1. In_4 on Si(100)-(2×1) fully terminated by H at one H per dimer atom, adsorbed without reacting with the surface: rev-vdW-DF2 (remark: the same calculation in r2SCAN+rVV10 missed its lab check; rests on an intact structure that is metastable against reacting with the surface; the flat form isn't level) energy of the heaped or upright form less the flat-lying form 0.19 eV